compound	symmetry	case	theory	remark	result
Ba2LaNbO6	C2/m, monoclinic	ε_biax = -1.5% in the (010) plane	r2SCAN	-	maximum first-shell La–neighbour separation r_max 2.381 Å; strain perpendicular to the (010) plane 1.344 %
LaZn2	Imma, orthorhombic	ε_biax = +1.6% in the (001) plane	r2SCAN	-	maximum first-shell La–neighbour separation r_max 3.941 Å; strain perpendicular to the (001) plane -2.355 %
LaAlTa2S8	Cm	-1% biaxial strain in the (001) plane	PBE	-	maximum first-shell La–neighbour separation r_max 3.054 Å; strain perpendicular to the (001) plane 0.910 %
LaMnCo	Imma, orthorhombic	ε_biax = -1.5% in the (001) plane	PBE	-	maximum first-shell La–neighbour separation r_max 3.291 Å; strain perpendicular to the (001) plane 1.860 %
La2Ru6InSi3	Pmm2, orthorhombic	-	PBEsol	-	maximum first-shell La–neighbour separation r_max 3.791 Å
La2S3	Pnma	+0.5% biaxial strain in the (001) plane	LDA	-	maximum first-shell La–neighbour separation r_max 3.093 Å; strain perpendicular to the (001) plane -0.436 %
SrLa2SnO6	P21/c, monoclinic	at p = 6 GPa	PBEsol	-	maximum first-shell La–neighbour separation r_max 2.584 Å; relative volume change -5.508 %
LaAu	Cmcm	-0.5% biaxial strain in the (001) plane	r2SCAN	-	maximum first-shell La–neighbour separation r_max 3.232 Å; strain perpendicular to the (001) plane 0.611 %
LaSO	Cmce, orthorhombic	+1.5% strain applied along the [100] axis	PBEsol	-	maximum first-shell La–neighbour separation r_max 2.402 Å; average lateral strain -0.373 %
La3Ru8B6	Fmmm, orthorhombic	-	r2SCAN	-	maximum first-shell La–neighbour separation r_max 3.686 Å
LaScTa2O8	Cm	-1% biaxial strain in the (001) plane	PBEsol	-	maximum first-shell La–neighbour separation r_max 2.608 Å; strain perpendicular to the (001) plane 0.647 %
La4LuSc3O12	P-1, triclinic	-1% strain applied along the [001] axis	r2SCAN	-	maximum first-shell La–neighbour separation r_max 2.938 Å; average lateral strain 0.281 %
LaScSi2O7	C2, monoclinic	at p = 16 GPa	PBEsol	-	maximum first-shell La–neighbour separation r_max 2.456 Å; relative volume change -12.20 %
LaNiGa2	Cmmm, orthorhombic	at p = 9 GPa	r2SCAN	-	maximum first-shell La–neighbour separation r_max 3.273 Å; relative volume change -8.007 %
LaBN2	P-1, triclinic	ε_biax = +3% in the (010) plane	PBEsol	-	maximum first-shell La–neighbour separation r_max 3.025 Å; strain perpendicular to the (010) plane -2.577 %
lanthanum pentaphosphide	P21/m, monoclinic	ε_biax = +1.5% in the (001) plane	PBEsol	doubtful: this method may have relaxed the cell to another structure than the given one	maximum first-shell La–neighbour separation r_max 3.329 Å; strain perpendicular to the (001) plane -0.650 %
KLaSiS4	P21/m, monoclinic	-0.5% strain applied along the [100] axis	r2SCAN	-	maximum first-shell La–neighbour separation r_max 2.986 Å; average lateral strain 0.138 %
LaAgSTe	P21/c, monoclinic	ε_biax = -1.6% in the (010) plane	PBE	-	maximum first-shell La–neighbour separation r_max 3.034 Å; strain perpendicular to the (010) plane 1.403 %
lanthanum manganite	Pnma, orthorhombic	ε_biax = -0.8% in the (001) plane	r2SCAN	-	maximum first-shell La–neighbour separation r_max 2.818 Å; strain perpendicular to the (001) plane 0.737 %
La2OSe2	P21/c	-0.8% biaxial strain in the (001) plane	PBEsol	-	maximum first-shell La–neighbour separation r_max 2.425 Å; strain perpendicular to the (001) plane 0.678 %
La3NbO7	Cmcm	-3% uniaxial strain along [100]	PBE	-	maximum first-shell La–neighbour separation r_max 2.737 Å; average lateral strain 1.169 %